Computed values

Formula	System	Functional	Remark	Transition level above valence band of In0.5Ga0.5As (0/-2) [eV]	Transition level below conduction band of In0.5Ga0.5As (0/-2) [eV]	Transition level above valence band of amorphous Al2O3 (0/-2) [eV]	Transition level below conduction band of amorphous Al2O3 (0/-2) [eV]	Transition level above valence band of In0.5Ga0.5As (-1/-2) [eV]	Transition level below conduction band of In0.5Ga0.5As (-1/-2) [eV]
As_Al near the Al<sub>2</sub>O<sub>3</sub>/cation-terminated In<sub>0.5</sub>Ga<sub>0.5</sub>As(001) interface	1.5 Å into the amorphous Al2O3 from interface 1, the upper cation-terminated (001) face of In0.5Ga0.5As against Al2O3, at a site bonded to 4 O	hybrid DFT (HSE06)	one site in one model; one charge is only metastable; includes a wider rearrangement of the stack; not converged with the cell's size; this method missed its lab check	1.54	-1.02	3.83	1.60	1.53	-1.01